Computed values

LDA+U gives CuAlBr4 (I-4) an average electron effective mass of 0.30 m₀.